Calculated properties

Compound	Symmetry	Case	Functional	Remark	E_form [eV per atom]	measured
TeO2	P-421m	-	r2SCAN+D3(BJ)	-	-1.1	TeO2 (P41212): formation enthalpy -322.6 kJ/mol (298 K)
Fe2Co4AlIn	P4/nmm	-	r²SCAN	-	-0.2	-
cubic InNbF3	#221	-	PET-MAD-S 1.6 (machine-learned potential)	-	-1.9	-
orthorhombic CdHg4Se4Te	#44	-	r²SCAN	-	-0.3	-
tetragonal Cu2SrO4	#88	-	GGA-PBEsol	-	-1.4	-
trigonal SnIn2Au2	#156	-	PET-OMAD-S (machine-learned potential)	-	-0.1	-
rhombohedral bismuth manganite	#160	-	r²SCAN	-	-1.7	-
Y2TaNbO8	P-1	-	GGA-PBEsol	-	-3.3	-
orthorhombic TlAlIn6La8	#42	-	TM	doubtful: it includes the strain energy of another functional's geometry	-0.5	-
trigonal InScSe2	#164	-	GGA-PBEsol	-	-1.1	-
tetragonal Sn3In5	#123	-	PET-OMAD-S (machine-learned potential)	doubtful: it relaxed to a cell whose proportions differ from the given one's by over 8%	0.0	-
trigonal Hf5S2Se4Te4	#156	-	r2SCAN-L	doubtful: it includes the strain energy of another functional's geometry	-1.3	-
tetragonal CoV	#129	-	PET-OMat-S (machine-learned potential)	-	-0.1	-
K2LiAs	Cmcm	-	WC	-	-0.5	-
monoclinic HgV	#11	-	GGA-PBEsol	-	0.2	-
monoclinic Sc2Ge2Se7	#12	-	GGA-PBEsol	-	-0.7	-
Cd3BeTe4	R3m	-	SevenNet-l3i5 (machine-learned potential)	-	-0.4	-
trigonal Al2CrNb3C2	#156	-	RPA@r2SCAN	doubtful: it includes the strain energy of another functional's geometry	-0.5	-
rhombohedral CdMg3GeO6	#160	-	DFT-LDA	doubtful: it includes the strain energy of another functional's geometry	-2.2	-
tetragonal InIr2Nb2	#127	-	r²SCAN	-	-0.5	-
tetragonal Ga5Ti4Sc	#123	-	MS0	doubtful: it includes the strain energy of another functional's geometry	-0.6	-
monoclinic Zn2HgMgTeSe3	#9	-	DFT-LDA	doubtful: it includes the strain energy of another functional's geometry	-0.6	-
monoclinic Pd8CoFe2	#12	-	SevenNet-l3i5 (machine-learned potential)	-	0.0	-
rhombohedral Ga2Bi2S3Te3	#160	-	rev-vdW-DF2	-	-0.3	-
tetragonal Ag4Lu	#87	-	r2SCAN+rVV10	-	-0.2	-
MnCr6Al5	Cmmm	-	MACE-MPA-0 (machine-learned potential)	-	0.0	-
monoclinic InCdLiSe3	#8	-	PBEsol+D3(BJ)	doubtful: it includes the strain energy of another functional's geometry	-0.7	-
orthorhombic Fe3Sr2O5	#65	spins ferromagnetic	r²SCAN	-	-2.0	-
Nb4CrMoB4	P4/m	-	r²SCAN	-	-0.7	-
MgTiCl6	P-3	-	HSE	-	-1.8	-
trigonal Nb3Si5C8	#156	-	HSE	doubtful: it includes the strain energy of another functional's geometry	0.0	-
orthorhombic MgP2	#64	-	HSE	doubtful: it includes the strain energy of another functional's geometry	-0.4	-